At the DFT-r2SCAN level, the Ti_Ru-N_i pair in ruthenium (P6_3/mmc, no. 194) (96-site supercell, 4.29 Å apart, sharing 1 host neighbour, N beside 6 Ru) shows a relaxation volume difference ΔΩ_rel (pair minus sum of isolated defects) of -0.1 Å^3, a largest displacement among the host lattice atoms of 0.14 Å, a net Bader charge of titanium of 1.42 e, a nearest Ti–Ru separation of 2.61 Å, a distance of the titanium atom from its nominal lattice position of 0.01 Å and a net Bader charge of nitrogen of -1.09 e. According to r2SCAN+rVV10, the band of the bend of SiH bonded to four Mo (the higher in wavenumber of 2 such; one mode per cell) at the reacting site after the step SiH3* → SiH2* + H* (earlier: SiH4 dissociates at its bond to H) on pristine Mo(110) (1.1 nm² cell) (remark: not checked against measurements; the product may have lower forms) has an IR band intensity per simulation cell (electric field along the surface normal) of 2.5 km/mol. At the harmonic transition-state theory on optB88-vdW//rev-vdW-DF2 level, the CH3C(O)CHC(CH2)O* → CH3C(O)CHCCH2* + O* elementary reaction on Si-terminated IrSi ((011) facet, axes b < a < c) with an Si precoverage of 15.3 per nm² (1.57 nm² cell) (remark: the same calculation in rev-vdW-DF2 missed its lab check on clean surfaces' barriers; the surface itself rearranges; an adsorbed state may be short-lived; the barrier may be too high, as the path starts above the reactants' lowest state; the layer is metastable) shows a log10 of the forward rate coefficient in s⁻¹ at 200 °C of 2.2, a log10 of the forward rate coefficient in s⁻¹ at 300 °C of 4.2 and a log10 of the forward rate coefficient in s⁻¹ at 400 °C of 5.6. At the ωB97M-V//r2SCAN+rVV10 level, the reaction GeH4(g) + Cl* → GeH3* + HCl(g) (exchange with a surface group; the two bonds swap partners) at a surface Sn atom next to Ge on Cl-terminated Ge(001)-(2×1) (2.56 nm² cell) (remark: not checked against measurements) shows an activation energy from the adsorbed state of 1.69 eV, a saddle-point energy relative to the separated reactants of 1.45 eV, an energy barrier of the reverse surface reaction, from adsorbed products of 1.63 eV and an overall energy barrier including desorption (largest rise from any state to a later one) of 1.69 eV. According to r2SCAN+rVV10 on rev-vdW-DF2 geometries, an ordered monolayer of the phosphonic acid C6H2F5O3P (R-PO(OH)2 → RPO3H* + H*, R = pentafluorophenyl, H* on a surface anion) on pristine (-111) facet of monoclinic-phase ZrO2 (remark: not checked against measurements; a small difference, which magnifies errors; at one density or more, protons moved, so the layer isn't quite the equation's product) has a reaction energy ΔEr per molecule inserted into the monolayer (from 2.25 to 3.38 molecules/nm², negative if downhill) of -3.0 eV. At the B3LYP-D4/C-PCM level, the first intermediate in the aqueous cleavage of the Si-N bond of Si(NH2)2(OH)-N(SiH3)2 (a cluster model of silicon nitride) by F⁻ with NH4⁺ (3 further explicit waters, etchant at 1 mol/L, its parts already together, associative path; at this point: adduct) shows an internuclear distance of the scissile Si–N bond to the leaving group of 1.769 Å, a new-bond length d(Si–F) of 1.715 Å and an angle between the newly formed bond and the leaving-group bond of 96 degrees. According to optB86b-vdW on r2SCAN geometries, Fe replacing Os (Fe_Os) in OsAl (Pm-3m, no. 221) (rich limits set by the pure elements or spontaneous vacancies, ignoring other compounds) (remark: not checked against measurements) has a solution energy of Fe under Os-rich conditions, relative to bulk Fe of 0.34 eV and a solution energy of Fe under Al-rich conditions, relative to bulk Fe of -0.40 eV. At the DFT-PBEsol level, a lone Cu adatom on 3% biaxially compressed Pt(111) (remark: not checked against measurements) shows an Ea for hopping along the fast-diffusion direction of 0.161 eV. According to ωB97M-V/SMD//B3LYP-D4, H2SO5-induced Ge–Ge bond oxidation in a Ge(GeH3)3-GeH3 cluster modeling elemental Ge under aqueous conditions (3 further explicit waters, etchant at 1 mol/L, its parts already together, one-step oxidation) (remark: this method missed its lab check; probably too high, as this functional overestimates saddles with a long O-O bond; ωB97M-V's barriers for Ge and SiGe are far above those from measured etch rates) has a gas-phase ΔEel part of the activation Gibbs energy at 25 °C of 35.9 kJ/mol, a ΔΔG‡_solv (continuum model, 25 °C) of 58.2 kJ/mol, a ΔZPVE term in ΔG‡ (25 °C) of -6.2 kJ/mol, a thermal enthalpy contribution to ΔG‡ at 25 °C of 3.9 kJ/mol and a −TΔ‡S (25 °C) of 50.7 kJ/mol. At the DFT-r2SCAN level, the recoil ejection of GeF from the surface of initially bare Ge(100), with buckled dimers (p(2×2)), then modified (added F: 4.7 per nm²) (kick along the outward normal to the group GeF as a whole, which has 3 Ge-Ge bonds to the surface and whose Ge lies 1.64 Å below the highest atom, 1.28 nm² cell at 0 K) (remark: on a coarse k-mesh that may miss the band edges) shows a computed band gap Eg of the slab prior to recoil of 0.87 eV. According to CCSD(T)//ωB97X-D3(BJ), the gas-phase reaction BF3(C5H5N) → BF2(C5H5N) + F (py: pyridine) (remark: not checked against measurements) has a BDE at 0 K of 5.84 eV. According to B3LYP-D4/C-PCM, the first transition state in the aqueous cleavage of the Si-O bond of Si(CH2SiH3)(OH)2-OSiH3 (a cluster model of a low-k film or a silane's monolayer) by water (helped by H3PO4) (3 further explicit waters, etchant at 1 mol/L, associative path; at this point: Si-O forms and 3 H transfers) has an internuclear distance of the scissile Si–O bond to the leaving group of 1.816 Å, a magnitude of the imaginary wavenumber of 422 cm-1, a d(Si–O) of the forming bond of 2.053 Å and an angle of the bond being formed to the leaving-group bond of 174 degrees. At the harmonic transition-state theory on rev-vdW-DF2 level, SiH3CH3* dissociation to SiH2CH3* and H* on the Co/Si-terminated CoSi(100) surface at a preadsorbed PF3 coverage of 4.3 nm⁻² (1.17 nm² cell) (remark: this method missed its lab check on clean surfaces' barriers) shows a log10 of the forward rate coefficient in s⁻¹ at 200 °C of 11.1, a log10 of the forward rate coefficient in s⁻¹ at 300 °C of 11.4, a log10 of the forward rate coefficient in s⁻¹ at 400 °C of 11.6, a log10 of the reverse reaction rate per site in s⁻¹ at unit coverages and 300 °C of 12.4 and a log10 of the unblocked reaction probability per gas-surface encounter at 300 °C (no blocking by the layer) of 0.0. According to LAK on r2SCAN geometries, a Zn atom (bonded to 4 O; 3.76 Å from the defect) at an O vacancy with one H 2.9 Å away (charge -1; as H on metal; the missing O was bonded to 4 Zn; the metals nearest to the vacant site are Zn at 1.5 Å, Zn at 1.6 Å, Zn at 1.8 Å, Zn at 2.3 Å and Zn at 3.2 Å) in In-Zn-O in the amorphous phase (In:Zn at. ratio 1:2) (remark: such values missed their lab check; a learned potential made the glass; it may ionize in a larger cell; metals trap two of the electrons, and in HSE06 such forms are almost never as stable as charge +1) has a ⁶⁷Zn quadrupole coupling C_Q (eQV_zz/h) of 13.5 MHz. At the PBEsol on HSE06 geometries level, a regular As-As bond with added 2 H (charge +2; 1.1 Å into the In0.5Ga0.5As from the interface; nearest its centre are H at 1.2 Å, As at 1.9 Å and H at 1.9 Å) in a stack of Al2O3 on As-terminated In0.5Ga0.5As(001) (remark: atoms' shifts narrowly missed their lab check; one small model of the interface; the alloy is an ordered stand-in; atoms move off their sites) shows an initial-state Al 2p XPS shift produced by the defect at a single atomic site 3.6 Å from its center of 0.35 eV, an initial-state As 3d XPS shift produced by the defect at a single atomic site 3.7 Å from its center of 0.52 eV, an initial-state O 1s XPS shift produced by the defect at a single atomic site 3.8 Å from its center of 0.56 eV, an initial-state As 3d XPS shift produced by the defect at a single atomic site 3.8 Å from its center of 0.54 eV, an initial-state In 3d XPS shift produced by the defect at a single atomic site 3.9 Å from its center of 0.37 eV and an initial-state Ga 2p XPS shift produced by the defect at a single atomic site 4.2 Å from its center of 0.34 eV. According to DFT-r2SCAN, substitutional S on the P site at the P-core 30° Shockley partial in gallium phosphide (F-43m, no. 216) (Burgers vector 1/6⟨112⟩, line along ⟨110⟩, glide plane (111), core structure: glide set, with its core atoms paired along the line, one defect per 15.4 Å of line) (remark: this method missed its lab check in Si; includes the potential of a charged line, which depends on the cell) has a segregation energy from the bulk (charge state +1) to the dislocation core (charge state -1), Fermi level at mid-gap, sign chosen so that positive means attraction of 1.18 eV and a segregation energy to the dislocation for charge state +1, sign chosen so that positive means attraction of -0.02 eV. At the DD-PBE0 on HSE06 geometries level, Pb replacing Hf (Pb_Hf) in monoclinic hafnium oxide (charge -1, spin 1/2, about C1 symmetry, nucleus: Pb with 7 O at 2.16 to 2.46 Å, part of the defect and with the most spin) (remark: this charge is never the stable one; the isotropic part lacks core polarization) shows an A_iso(²⁰⁷Pb) of 43172 MHz and an anisotropic ²⁰⁷Pb hyperfine constant b (A∥ = a + 2b) of 25.8 MHz. According to LC-ωPBE-D3(BJ)/SMD//B3LYP-D4, the aqueous cleavage of the W-O bond of WO2(OH)-OWO2OH (a cluster model of WO3) by HF2⁻ (6 further explicit waters, etchant at 1 mol/L, a path on which the metal first binds the new group) (remark: this method missed its lab check; includes the metal's uptake of water; the metal may hold too few waters; forms with a further bridge, which can be much lower, were left out) has a free energy of the product complex with respect to the isolated reactants at 25 °C of -84.2 kJ/mol. At the harmonic transition-state theory on RPBE//rev-vdW-DF2 level, the reaction Ti(N(CH3)2)3(Cp)* → Ti(cyclo[CCHCHCHCH])(N(CH3)2)3* + H* on Si-terminated C54-TiSi2(111) precovered with 4.4 I per nm² (1.82 nm² cell) (remark: the layer rearranges into a higher form than its reference, and a lower one may exist; may be too fast, as any rise to the separated fragments isn't counted; the reactant is unbound in this method, so this means little) shows a log10 of the forward rate coefficient in s⁻¹ at 200 °C of -19.2, a log10 of the forward rate coefficient in s⁻¹ at 300 °C of -14.1 and a log10 of the forward rate coefficient in s⁻¹ at 400 °C of -10.4. According to r2SCAN+rVV10, Re3 cluster adsorbed on clean TaC(100) (unreacted with the surface) (remark: this method missed its lab check) has a flat-lying to heaped or upright conversion energy of 2.58 eV. According to HISS + transition-state theory with a kT/h prefactor, a near-interface O vacancy in polar-face SiO2/4H-SiC interface model 4 (3.3 Å into the amorphous SiO2 from interface 1, the Si face, (0001), of 4H-SiC against SiO2, total charge 0, reaction: Si-Si + a free H atom → Si• + H-Si, or a bridge of H) (remark: one path at one site in one model; may include a change elsewhere in the stack; not checked against measurements) has a log10(k_rev/s⁻¹) with zero-point energy correction at 125 °C of -16.3 and a log10(k_rev/s⁻¹) with zero-point energy correction at 400 °C of -4.1. According to LAK on r2SCAN geometries, an In atom (with a share of the trapped electrons; neighbours O at 2.13, 2.14, 2.19 and 2.33 Å; nearest metal In at 2.92 Å; 2.01 Å from the defect) at an O vacancy (charge 0; the missing O was bonded to 4 In; nearest metals In at 1.4 Å, In at 2.0 Å, In at 2.4 Å, In at 2.5 Å and Zn at 3.3 Å) in In-Zn-O in the amorphous phase (In:Zn at. ratio 1:1) (remark: such values missed their lab check, which had only other elements; a learned potential made the glass) has a ¹¹⁵In quadrupolar coupling constant C_Q of -212 MHz and a η (EFG) of 0.58. According to DFT-r2SCAN, Cl diffusion along the coincidence interface of Cu(111) with Ru(0001) (matched at 13:12 surface cells, rotated by 16.1°, Ru strained by -2.7% and -2.7%) (remark: this method missed its lab check; an idealized interface) has a relative stability of substitutional Cl (energy above the lowest-energy Cl state there) of 0.04 eV, an excess energy of the Cl_Cu–V_Cu defect complex over the most favorable Cl state there of 0.00 eV and a ΔE_int for Cl (interstitial or interstitialcy, relative to the most stable Cl state there) of 1.39 eV. According to r2SCAN+rVV10, an O atom (in HO2; bonded to O, and to Zn of the surface; accepting an H bond from O) of reacted H2O2 (split into HO2 (on Zn) and H (on O)) on hydroxylated wurtzite ZnO(0001), with 5.6 bridging OH per nm² (coverage 0.92 per nm²) (remark: the slab has an unscreened polarization field; other products may be lower) has an O–O bond length of 1.48 Å, an O(adsorbate)-Zn(surface) bond distance of 1.99 Å, an acceptor···H separation in the H bond accepted from O–H of 1.53 Å and a vertical distance above the highest heavy atom of the adsorbate-free surface of 0.6 Å. At the B3LYP-D4/C-PCM level, the first intermediate in the aqueous cleavage of the Si-H bond of SiH2(OH)-H by OH⁻ (3 further explicit waters, etchant at 1 mol/L, associative path; at this point: adduct) shows an internuclear distance of the scissile Si–H bond to the leaving group of 1.495 Å. At the r2SCAN+rVV10 level, a gain peak (mostly the symmetric C-H stretch of CH3 bonded to Si) in the infrared difference spectrum (after less before, reacting groups only, field normal to the surface, 20 cm-1 line width) of the step O-H* + SiMe3(NEt2) → O-SiMe2(NEt2)* + CH4 on Q³ α-cristobalite SiO2(101) surface (4.9 SiOH nm⁻²) (1.6 nm² cell) (remark: such values missed their lab check in r2SCAN+rVV10; the product may have lower forms) shows a harmonic vibrational frequency of 3022 cm-1. According to G0W0@ωB97X-D3(BJ)//ωB97X-D3(BJ), gaseous AlClI (name: chloroiodoaluminium) (remark: not checked against measurements) has a binding energy of the occupied level numbered 7 from the HOMO, degenerate sets counted once of 12.6 eV, a binding energy of the occupied level numbered 8 from the HOMO, degenerate sets counted once of 14.4 eV, a binding energy of the occupied level numbered 9 from the HOMO, degenerate sets counted once of 14.8 eV, a binding energy of the occupied level numbered 10 from the HOMO, degenerate sets counted once of 21.3 eV and a binding energy of the occupied level numbered 11 from the HOMO, degenerate sets counted once of 25.1 eV. At the rev-vdW-DF2 level, O3_ad on the iridium (111) facet already bearing Cp ligands at a surface density of 1.9 nm⁻² (1.61 nm² cell) (remark: this method missed its lab check on clean surfaces; includes a transfer of charge that depends on the cell, and is probably overstated; an adsorbed state may be short-lived; only a state on top of the layer, and a chemisorbed one may have been missed; it may split as it lands; the layer has a lower arrangement that the search missed) shows an adsorbate binding energy (negative = attractive) of -0.91 eV. At the LAK on r2SCAN geometries level, an O atom (bonded to 4 In at 2.12 to 2.53 Å) in amorphous In-Ga-Zn-O (In:Ga:Zn = 2:1:2) (defect-free, quenched sample 7) (remark: such values missed their lab check; a learned potential made the glass) shows a ¹⁷O quadrupolar coupling constant C_Q of -3.48 MHz. At the DFT-r2SCAN level, an O atom (bonded to 1 Ga and 3 Zn; 2.68 Å from the defect) at interstitial H (charge -1; as H on metal; nearest metals Zn at 1.6 Å, Zn at 1.7 Å, Ga at 2.8 Å, Ga at 3.3 Å and Zn at 3.4 Å) in Ga-Zn-O in the amorphous phase (Ga:Zn at. ratio 1:1) (remark: such values missed their lab check; a learned potential made the glass; usually not the lowest form at this charge; includes a lasting rearrangement of the glass) shows a ¹⁷O quadrupolar coupling constant C_Q of -2.60 MHz and a η (EFG) of 0.47. At the LAK on r2SCAN geometries level, cubic BN (F-43m) containing 2.7×10²¹ cm⁻³ substitutional Si on B sites (3.12% site fraction) (periodic array of neutral dopants, at the undoped r2SCAN lattice, no spin-orbit coupling) (remark: not checked against measurements) shows a doping-induced valence band edge shift (aligned at the host cores) of -0.102 eV, a retained spectral weight at the valence band maximum (VBM) of 99 %, a Si character of the VBM of 0.6 %, a ΔEC on doping (host-core aligned) of -0.326 eV, a Bloch character retained by the conduction band edge of 98 % and a Si contribution to the conduction band minimum of 9.4 %. According to PBEsol ΔSCF on HSE06 geometries, an Al atom (bonded to 5 O at 1.82 to 1.92 Å; 4.6 Å from the defect's centre; 2.2 Å into the amorphous Al2O3 from the interface) at an O vacancy with added H (charge +3; 2.6 Å into the amorphous Al2O3 from the interface) in a stack of a-Al2O3/a-InGaZn4O7 stack (remark: atoms' shifts narrowly missed their lab check; one small model of the interface; includes a wider rearrangement of the stack; atoms move off their sites; the passivant doesn't stay bonded at the defect; the frozen core made Al's shifts 12% off in test molecules) has a change in the same atom's Al 2p binding energy on introducing the defect of 0.92 eV, an Al 2p chemical shift due to initial-state effects, relative to the same atom in the defect-free system of 0.86 eV and a final-state component of the Al 2p CLS vs. the same atom in the defect-free cell of 0.06 eV.